First-principles data

crystal & space group & system & theory & remark & result \\
\hline
reaction 2 Ni(CH2CHCH2)Cp(g) + SiCl4(g) + 4 H2(g) → Ni2Si(s) + 2 CpH(g) + 2 CH3CHCH2(g) + 4 HCl(g) & - & - & r²SCAN+rVV10//rev-vdW-DF2 & this method missed its lab check, putting depositions too far uphill & electronic energy change of the reaction, ΔE -0.42 eV; reaction free energy ΔG(T = 200 °C, p_i = 1 bar for each gas) -1.30 eV; reaction free energy ΔG(T = 300 °C, p_i = 1 bar for each gas) -1.56 eV; reaction free energy ΔG(T = 400 °C, p_i = 1 bar for each gas) -1.79 eV \\
gas-phase reaction TeBr2 + H2O → TeBr(OH) + HBr & - & - & PBE0-D3(BJ) & - & modulus of the imaginary harmonic frequency of the transition structure 474 cm-1; breaking O-H bond length in the transition state 1.353 Å; breaking Te-Br bond length in the transition state 3.122 Å; Br-H distance of the forming bond at the TS 1.590 Å; Te-O distance of the forming bond at the TS 2.036 Å \\
amorphous SiO₂ with 4.1 OH/nm² & - & band of the rock of CH2 bonded to C and Si (mixed with the rock of CH2 bonded to two C; the lower in wavenumber of 2 such; one mode per cell) at the reacting site after the step O-H* + Si(nPr)(OMe)3 → O-Si(nPr)(OMe)2* + MeOH, computational cell 1.5 nm² in area & rev-vdW-DF2 & such values missed their lab check in r2SCAN+rVV10; one small patch, and a learned potential made the glass; the product may have lower forms; less sure, as it couples to atoms that were held & harmonic vibrational frequency 662 cm-1 \\
antipolar o-Hf₀.₅Zr₀.₅O₂ (Pbca) with Te substituted at 6.25% of the cation sites & - & relaxed lattice parameters and positions (zero stress), one Hf₁₅Zr₁₅Te₂O₆₄ SQS, no configurational averaging & r²SCAN+rVV10 & not checked against measurements & energy relative to the polar orthorhombic Pca2_1 phase -4.8 meV per formula unit \\
Ta2B & I4/mcm & - & rev-vdW-DF2 & has imaginary modes & phonon cutoff frequency ν_max, excluding LO–TO splitting 561 cm-1; zero-point vibrational energy 0.048 eV atom⁻¹; molar vibrational entropy at 298 K (per mole of formula units) 79.5 J/(mol K) \\
gas-phase reaction SiPh(OMe)3 → Si(OMe)3 + Ph & - & - & ωB97M(2)//PBE0-D3(BJ) & not checked against measurements & reaction enthalpy for bond cleavage at 298 K 455.8 kJ/mol \\
TiN(111), with a full layer of NH in the places of the next N & - & etch step *NH + HBr(g) → Br (held as an anion, near the surface but with no covalent bond to it) + *NH-H (HBr splitting its H-Br bond), periodic surface cell, 0.93 nm² in area & r²SCAN+rVV10 & - & length of the newly formed N-H bond in the product 1.05 Å \\
monoclinic ZrO2 & P21/c & vacancy of Zr next to interstitial H, charge -3, C1 symmetry, atom: the defect's H, with 1 O as neighbours & r2SCAN & the structure may be metastable in r2SCAN & highest single-atom vibrational wavenumber with all other atoms frozen 3251 cm-1; second-highest vibrational wavenumber from the single-atom partial Hessian (all other atoms frozen) 936 cm-1; Einstein wavenumber along the softest principal axis (all other atoms fixed) 672 cm-1 \\
fragmentation of adsorbed CH₃CH into CH₃ and CH adspecies on Si-terminated CoSi₂(111) & - & - & rev-vdW-DF2 & - & C–C distance at the transition state (breaking bond) 2.08 Å; transition-state imaginary-mode wavenumber with immobile slab atoms, sign dropped 480 cm-1; q_ads(TS), net Bader charge -1.13 e; ZPE correction to the forward barrier -0.10 eV \\
Ru (0001), bare & - & reaction PhSH → S* + C6H5* + H* (in which further bonds part too; PhSH = benzenethiol), 1.01 nm² of surface per supercell & r²SCAN+rVV10 & - & d_TS(C–S) of the bond cleaved in the reaction 2.09 Å; lower limit of the transition-state imaginary frequency 292 cm-1 \\
amorphous oxide with a metal composition of In:Ga:Zn = 5:1:6 & - & Zn atom (bonded to 4 O; 3.64 Å from the defect) at an O vacancy holding one H (charge -1; as H on metal; the missing O was bonded to 2 In and 2 Zn; nearest metals In at 1.6 Å, In at 1.9 Å, In at 2.5 Å, Zn at 2.5 Å and Zn at 2.8 Å) & HSE06 on r²SCAN geometries & such values missed their lab check; a learned potential made the glass; it may ionize in a larger cell; metals trap two of the electrons, and in HSE06 such forms are almost never as stable as charge +1; includes a lasting rearrangement of the glass & ⁶⁷Zn quadrupole coupling constant (C_Q) 14.3 MHz \\
Rh_6/ZrN(100) (clean surface) & - & lowest-energy flat-lying configuration & r²SCAN+rVV10 & - & min. d(Rh–Rh), intracluster 2.96 Å; shortest interatomic distance to N in the surface 1.98 Å; Bader net charge on the supported cluster (positive = electron-deficient) -3.17 e; net Hirshfeld spin moment of the cluster 0.8 μB; adhesion energy of the cluster to the support, without cluster relaxation energy (positive = attractive) 21.14 eV \\
gas-phase reaction MoOF4 + Si(CH3)(OSiH3)3 → Mo(OSi(OSiH3)3)(CH3)F4 & - & second reactant: a molecular model of a methyl; surface modeled: a low-k organosilicate & ωB97X-D3(BJ) & - & interatomic distance of the former Si–C bond in the product 4.78 Å; Si-C Mayer BO (cleaved bond, product) 0.00; d(Mo–C) of the new bond in the product 2.11 Å; BO_Mayer(Mo–C) of the new bond in the product 1.13; d(Si–O) of the new bond in the product 1.69 Å; BO_Mayer(Si–O) of the new bond in the product 0.91 \\
acetic acid adsorbed on AlN(0001), with NH2 on three in four of the top Al atoms and NH3 on the rest & - & coverage 1.00 per nm², reacted: split into C2H3O2 (unbound) and H (on N), 1 O-H bond opened & rev-vdW-DF2//r²SCAN+rVV10 & not checked against measurements; the slab has an unscreened polarization field; other products may be lower & E_ads for reactive adsorption from the gas phase (negative if exothermic) -0.80 eV \\
NH₃ on beta-Si₃N₄ (0001) having 6.0 NH₂/nm² plus 6.0 NH/nm² & - & molecularly adsorbed at 0.67 per nm² & RPA@PBEsol//r²SCAN+rVV10 & not checked against measurements & binding energy to the surface (negative if bound) -0.16 eV \\
amorphous InGaZnO4 of low density (5.24 g/cm³) & - & Ga atom (neighbours O at 1.81, 1.85, 1.86 and 1.87 Å; nearest metal Zn at 2.99 Å; 2.36 Å from the defect) at interstitial H (charge +1; as a hydroxyl; nearest metals Ga at 2.4 Å, Zn at 2.4 Å, In at 3.1 Å, Ga at 3.3 Å and Ga at 3.3 Å) & HSE06 ΔSCF on r²SCAN geometries & not checked against measurements; a learned potential made the glass; without the cell's charged background, about 0.2 eV higher per unit of positive charge & Ga 2p XPS binding energy shift vs. the mean over Ga atoms in the defect-free film -0.03 eV \\
amorphous oxide with a metal composition of In:Ga:Zn = 1:3:2 & - & Zn atom (neighbours O at 1.89, 2.03, 2.05 and 2.08 Å; nearest metal Ga at 3.01 Å; 4.73 Å from the defect) at an O vacancy (charge +1; the missing O was bonded to 3 Ga; nearest metals Ga at 1.7 Å, Ga at 1.7 Å, Zn at 3.1 Å, Ga at 3.3 Å and Zn at 3.3 Å) & HSE06 on r²SCAN geometries & not checked against measurements; a learned potential made the glass; the isotropic part lacks core polarization; this form is never the stable one in HSE06 & zinc-67 isotropic hyperfine constant 12.3 MHz; smallest-magnitude principal value of the ⁶⁷Zn hyperfine tensor 11.9 MHz; principal ⁶⁷Zn hyperfine coupling constant of intermediate magnitude 11.9 MHz; largest-magnitude principal value of the ⁶⁷Zn hyperfine tensor 13.1 MHz \\
otherwise Cl-covered Si(001)-2×1 & - & reaction H2Se(g) → SeH* + H* (dissociative adsorption) at the two atoms of one dimer (bare Si and bare Si), 2.36 nm² cell & HSE06-D3(BJ)//r²SCAN+rVV10 with a CCSD(T) cluster correction & not checked against measurements & binding energy before reaction (negative if bound) -1.19 eV; energy of reaction, from isolated reactants to product -2.92 eV \\
V_O–N complex near the a-HfO₂/a-In₂O₃ interface & - & 5.4 Å deep in a-HfO₂, measured from interface 1 & HSE06 & one site in one model; this method missed its lab check & Fermi contact coupling of 14N at the atom carrying the most spin, charge state +2 29.8 MHz \\
Hf₀.₅Zr₀.₅O₂ (polar orthorhombic Pca2₁) doped with Mg on 3.12% of the cation sublattice and charge-balanced by vacancies on 1.56% of O sites & - & single-domain (001) epitaxial film at +3% in-plane biaxial strain, single Zr₁₆Hf₁₅MgO₆₃ SQS, 1 ∥ long axis, 3 ∥ polarization defined relative to the fluorite phase & PBEsol & not checked against measurements & effective thin-film piezoelectric coefficient d33,f (substrate-clamped, along the surface normal) -7.47 pm/V \\
bare α-Al2O3(0001) & - & C atom (in C2H6N; bonded to 3 H and N; one of 2 alike) of reacted SiMe2(NMe2)2 (split into C4H12NSi (on Al and O) and C2H6N (on Al)), coverage 0.73 per nm² & r²SCAN ΔSCF on r²SCAN+rVV10 geometries & not checked against measurements; other products may be lower & C 1s photoemission peak shift on the binding-energy scale, taking C coordinated to 3 H and one N in vapor-phase SiMe2(NMe2)2 as zero -1.13 eV; C 1s XPS binding energy shift due to initial-state effects, relative to C attached to 3 H and N in bis(dimethylamino)dimethylsilane (BDMADMS) vapor -0.28 eV; final-state term of the C 1s CLS vs C bonded to 3 H and N in SiMe2(NMe2)2(g) -0.85 eV \\
Al₀.₇₅Sc₀.₂₅N, layered hexagonal, buckling suppressed by constraint, Ga dopant on 8.33% of cation sites & - & relaxed lattice parameters and positions (zero stress), one Al₃₂Sc₁₂Ga₄N₄₈ SQS, no configurational averaging & r²SCAN+rVV10 & - & average volume per cation 21.39 Å³; lattice parameter ratio c/a 1.260 \\
HfO₂/Si(001) & - & Hf atom (bonded to 6 O at 2.01 to 2.11 Å; 6.9 Å into the amorphous HfO2 from the interface) in a stack & PBEsol ΔSCF on HSE06 geometries & atoms' shifts narrowly missed their lab check; one small model of the interface; the frozen core made Hf's shifts 21% too large in test molecules & Hf 4f core-level shift with respect to the mean binding energy in the a-HfO₂ interior -0.41 eV; initial-state Hf 4f CLS (vs. a-HfO₂ interior average) -0.48 eV; core-hole screening contribution to the Hf 4f shift with respect to the average line in the interior of the amorphous HfO₂ 0.07 eV \\
pair of neutral K and Ge atoms in vacuum & - & lowest electronic state found, head-on collision, vs. center-of-mass energy & scalar-relativistic r²SCAN & not checked against measurements & closest-approach distance at 1000 eV 0.523 Å; closest-approach distance at 3000 eV 0.3513 Å \\